Simulation summary

- pair of bare Mo(110) and, as its reference, amorphous SiO2 with 4.1 OH/nm², initial uptake of trichloro(cyclopentadienyl)hafnium with no inhibitor, precursor pressure at the surface 10 Pa: transition-state theory on r2SCAN+rVV10 (no better than guessing on published processes) (remark: this method missed its lab check on sticking probabilities; first steps on ideal surfaces, not a film's selectivity; one patch of a glass that a learned potential made; the slab has a lower form; this approach missed its lab check on selectivity; uptake on Mo(110) may be too high; uptake on SiO2 may be too low) log10 of the Mo(110)/SiO2 uptake rate ratio at 150 °C 1.2, log10 of the Mo(110)/SiO2 uptake rate ratio at 250 °C 2.2, log10 of the Mo(110)/SiO2 uptake rate ratio at 350 °C 2.8